Simulation summary

| compound | case | theory | remark | log10 of the uptake rate on W(110) over that on Si3N4 (150 °C) | log10 of the uptake rate on W(110) over that on Si3N4 (250 °C) | log10 of the uptake rate on W(110) over that on Si3N4 (350 °C) |
|---|---|---|---|---|---|---|
| bare W(110) versus amorphous Si3N4 with 4.3 NH2 and 4.3 NH per nm² | initial uptake of tetrakis(dimethylamido)hafnium after the inhibitor hexamethyldisilazane (100 Pa; a full layer wherever it stays), precursor at 10 Pa | transition-state theory on r²SCAN+rVV10 (no better than guessing on published processes) | this method missed its lab check on sticking probabilities; first steps on ideal surfaces, not a film's selectivity; one patch of a glass that a learned potential made; the slab has a lower form; this approach missed its lab check on selectivity | -10.2 | -8.7 | -7.4 |